Calculated properties

Crystal & Space group & System & Theory & Remark & Result \\
\hline
Ge2Si3C2 & R3m, No. 160 & - & MACE-MPA-0 (machine-learned potential) & - & C44 43.78 GPa; νH 0.319; Vickers hardness predicted by an empirical model 7.316 GPa; longitudinal wave speed cL in a polycrystal 6.739 km s⁻¹; transverse acoustic velocity vT in polycrystalline form 3.476 km s⁻¹; θD^el 469.9 K \\
Hf2ZnN & R-3m, No. 166 & (0001) biaxial strain, ε = -1.2% & PET-OMat-S (machine-learned potential) & - & volume per atom 15.4 Å³/atom \\
Ba2InTaO6 & Fm-3m & - & HSE06 hybrid DFT & without LO-TO splitting & highest Γ-point phonon frequency 831 cm-1 \\
HfVS2Se2 & C2/m, No. 12 & - & GGA-PBEsol & - & magnetic moment per atom 0.17 μB per atom \\
TlMgInCl6 & P312 & - & r²SCAN+SOC & - & calculated energy gap 3.71 eV \\
4H-stannic sulfide & - & (0001) biaxial strain, ε = -1% & DFT-LDA & - & strain energy 2.053 meV per atom; average in-plane normal stress (+ tensile, − compressive) -1.534 GPa \\
SnSi5 & I-4m2 & at 4.5 GPa & r2SCAN meta-GGA & - & a-axis length 3.908 Å; c lattice constant 16.67 Å; ρ_calc 3.381 g/cm^3; average nearest-neighbor distance 2.369 Å; minimum distance from Si to its nearest neighbors 2.338 Å; longest Si bond length in the first coordination shell 2.511 Å \\
Pd3SnSe5 & R3, No. 146 & - & HSE06 hybrid DFT & - & formation energy per atom -0.33 eV atom⁻¹ \\
ZrSi2 & Cmmm & - & r2SCAN meta-GGA & - & electron-phonon coupling parameter 0.365; electronic MFP λe (T = 300 K) 9.934 nm \\
Ta2Se & P4/nmm & +1.6% uniaxial strain along [100] & rVV10 & - & N(E) within ~0.2 eV of EF 0.674 states/eV per atom; strain energy 2.390 meV per atom; uniaxial stress σ (positive in tension) 2.502 GPa \\
Zr2S2SeTe & P3m1, No. 156 & (0001) biaxial strain, ε∥ = +1.5%, ε⊥ = 0 & LDA (VWN) & - & N(E) within ~0.2 eV of EF 0.266 states/eV per atom \\
Ta2PtPd & Cmmm & +1% biaxial strain in the (001) plane & optB88-vdW & - & volume per atom 16.6 Å³/atom \\
CsNaCdTe2 & I-4m2 & - & GGA-PBEsol & - & conduction-band effective mass 0.15 mₑ \\
Al3As2Sb & Cmc21, No. 36 & - & PET-OMAD-S (machine-learned potential) & - & θD^el 320.5 K \\
In2Al2SbAs3 & P-4m2, No. 115 & uniaxial [001] strain of +1.5% & HSE06 hybrid DFT & - & calculated energy gap 0.95 eV \\
TaTi4CN4 & P3m1, No. 156 & - & GGA-PBEsol & doubtful: the run may have ended in a false, metastable or unconverged electronic or spin state & magnetic moment per atom 0.05 μB per atom \\